DFT results

## orthorhombic Ni3CuO4 (Cmmm, orthorhombic), calculated at 300 K
r2SCAN+U results
phonon frequency at which cumulative κ_lat reaches 50% of the total: 80 1/cm
phonon frequency at which cumulative κ_lat reaches 90% of the total: 224 1/cm